First-principles data

Within HSE06 hybrid DFT, rhombohedral Sn3Te4 [No. 166] is found to have a calculated band gap of 0.00 eV.
Within r2SCAN meta-GGA, a rhombohedral Ba3Sr3Sc2Ir2O12(11-20) slab [No. 155] is found to have a surface energy of 0.92 J/m².